Crystal & Space group & Method & Result \\
\hline
Sr4Ag & Fdd2 & r²SCAN & second-order elastic constant C44 7.3 GPa; second-order elastic constant C55 3.7 GPa; second-order elastic constant C66 5.6 GPa \\
BiPtS & P2₁3, No. 198 & r²SCAN & second-order elastic constant C11 162 GPa; second-order elastic constant C12 75.8 GPa; second-order elastic constant C44 31.9 GPa \\
BiCdO₂Cl & P2₁/m, No. 11 & r2SCAN+rVV10 & second-order elastic constant C44 43.3 GPa; second-order elastic constant C55 21.0 GPa; second-order elastic constant C66 13.8 GPa; second-order elastic constant C15 -9.4 GPa; second-order elastic constant C25 -18.7 GPa; second-order elastic constant C35 -9.5 GPa \\
Pd₆Si₅ & P2₁/m, No. 11 & r²SCAN & second-order elastic constant C46 3.3 GPa \\
Sc₃O & P6₃/mcm, No. 193 & r²SCAN & second-order elastic constant C11 153 GPa; second-order elastic constant C12 64.9 GPa; second-order elastic constant C13 36.3 GPa; second-order elastic constant C33 200 GPa; second-order elastic constant C44 57.0 GPa \\
Ba₂CaMgAl₂F₁₄ & C2/c, No. 15 & r²SCAN & second-order elastic constant C11 115 GPa; second-order elastic constant C12 54.1 GPa; second-order elastic constant C13 41.2 GPa; second-order elastic constant C22 124 GPa; second-order elastic constant C23 44.3 GPa; second-order elastic constant C33 135 GPa \\
potassium cyanide & R3m, No. 160 & r²SCAN & second-order elastic constant C11 26.1 GPa; second-order elastic constant C12 14.9 GPa; second-order elastic constant C13 12.3 GPa; second-order elastic constant C33 64.5 GPa; second-order elastic constant C44 4.7 GPa; second-order elastic constant C14 0.5 GPa \\
Ca₂Rh₃CuGe₄ & P4̄m2, No. 115 & r²SCAN & second-order elastic constant C11 148 GPa; second-order elastic constant C12 81.0 GPa; second-order elastic constant C13 109 GPa; second-order elastic constant C33 151 GPa; second-order elastic constant C44 34.7 GPa; second-order elastic constant C66 14.0 GPa \\